First-principles data

At the r2SCAN+rVV10//rev-vdW-DF2 level, the reaction of adsorbed MoO₂F₂ with adsorbed B to give adsorbed MoO₂F and adsorbed BF on Mo(110) pre-covered with 23.2 B atoms per nm² (lateral cell area: 1.12 nm²) (remark: the same calculation in rev-vdW-DF2 missed its lab check on clean surfaces' barriers) shows an activation energy relative to the separately adsorbed reactants of 0.69 eV. At the optB88-vdW//rev-vdW-DF2 level, the reaction Ru(Me-amd)2(CO)2* + O* → Ru(CH3NC(CH2)NCH3)(Me-amd)(CO)2* + OH* on Ru(10-11) (Me-amd: N,N'-dimethylacetamidinate) (remark: the same calculation in rev-vdW-DF2 missed its lab check; the barrier may be too low, as DFT didn't follow the whole path) shows an activation energy relative to the separately adsorbed reactants of 1.11 eV.